Simulation summary

## L10 NiCu (P4/mmm), Zn substituting for Cu, 1 in 16
PET-OMat-S (machine-learned potential) results
substitutional energy: -0.59 eV

## chalcopyrite AgGaSe2 (I-42d), Mn substituting for Ag, 1 in 8
MACE-MPA-0 (machine-learned potential) results
substitutional energy: -0.22 eV

## WTeSe (Pm)
DFT (LDA) results
remark: doubtful: it includes the strain energy of another functional's geometry
formation energy per atom: -0.31 eV/atom

## Sc2 Se1 Te2, two-dimensional crystal
DFT-PBE results
remark: doubtful
E_vac − E_CBM: 4.70 eV

## ordered PdPtTe0.5Se1.5S2, two-dimensional crystal
MACE-MPA-0 (machine-learned potential) results
ΔE_mix vs. isostructural 2D PdPtSe2S2 and 2D PdPtTe2S2: -1.565 meV per atom

## ordered MnSb0.75As0.25 (P-6m2)
DFT-PBEsol results
DOS within ~0.4 eV of EF: 0.682 states/eV per atom
spin polarisation near the Fermi level: -15.81 %
largest local magnetic moment (spin contribution): 3.199 μ_B

## WMoN (I41md), (110) surface, 4.5 Å film
DFT-PBE results
DOS within ~0.2 eV of EF: 0.958 states/eV per atom

## C2 Si1 Zr1 (P63mc), (11-20) surface plane, film 5.0 angstroms in thickness
HSE06@PBE results
E_vac − E_VBM: 4.13 eV

## IrAl (P3m1), neutral Ir vacancy (site 1 of 4), under -3% of biaxial strain in the (0001) plane, 32-atom cell
DFT-r2SCAN results
DOS within ~0.4 eV of EF: 0.469 states/eV per atom

## ordered CdS0.75Se0.25 (R-3m), Br_S (site 2 of 2), 1-in-12 replacement
DFT-PBEsol results
substitutional energy: -0.31 eV

## As1 Ga1 In1 N1 (R3m), (11-20) surface plane, film 7.4 angstroms in thickness
DFT-PBE results
γ_surf: -0.10 J/m2

## Fe1 In1 S4 Sc1 (Imma)
MACE-MPA-0 (machine-learned potential) results
bulk modulus B0: 77 GPa

## magnesium germanium nitride (R3m), (11-20) surface plane, film 6.4 angstroms in thickness
DFT (LDA) results
remark: doubtful: it includes the strain energy of another functional's geometry
γ_surf: 1.42 J/m2

## KNaLi2Se2 (P4mm), neutral Na-on-K antisite, 24-atom cell, from the pure elements
DFT-PBE results
formation energy: 0.14 eV

## Ba1 Hf2 O6 Pb1 (P4/mmm)
DFT-PBEsol results
CBM effective mass: 0.65 m_e

## C3 N1 Ti4 (R-3m), B_N, 1-in-4 replacement
DFT-PBEsol results
DOS within ~0.4 eV of EF: 0.188 states/eV per atom